Calculated properties

Calculations on K16Na2Ni9O18 (space group I4/mmm, tetragonal) with r²SCAN+U yield a formation energy from the elements of -1.3 eV atom⁻¹. With r²SCAN, we obtain for Cu5Zn2Al5 (space group R-3m, rhombohedral) a formation energy from the elements of -0.2 eV atom⁻¹. Calculations on BaMgSn2O6 (space group C2/m) with r²SCAN yield a formation energy from the elements of -2.3 eV atom⁻¹. Calculations on Li2ScHO2 (space group P-3m1, trigonal) with r²SCAN yield a formation energy from the elements of -2.3 eV atom⁻¹.